Computed values

When the electron-attachment-induced cleavage of vapor-phase CFClBr into neutral CClBr and the atomic fluorine anion is calculated with ωB97M-V//ωB97X-D3(BJ) (remark: not checked against measurements), the thermochemical threshold at 0 K is 0.86 eV.

We ran ωB97M-V//ωB97X-D3(BJ) on the gas-phase dissociative electron attachment e⁻ + C5F12 → n-C4F9⁻ + CF3 (parent molecule: perfluoropentane) (remark: not checked against measurements) and found that its thermochemical threshold at 0 K is 1.79 eV.